Simulation summary

* AsBr3Zn3 (space group Pm): DD-RSH-CAM with spin-orbit coupling computed energy by which the lowest direct gap exceeds the band gap with the DD-RSH-CAM functional 0.00 eV
* OsSc3Sn2Zr3 (space group P-62m): a learned potential, quasi-harmonic to first order, on a structure that the potential relaxed and DFT didn't average linear thermal expansion coefficient at 300 K (machine-learning potential) 12.0 ppm/°C, average Grüneisen parameter at 300 K from a machine-learning potential 1.82, αV KT (300 K, ML potential) 3.30 MPa/K, lattice thermal expansion coefficient (1/a)(da/dT) at 300 K with an ML potential -0.8 ppm/°C, αb (300 K, MLIP) -0.8 ppm/°C, αc (300 K, MLIP) 37.8 ppm/°C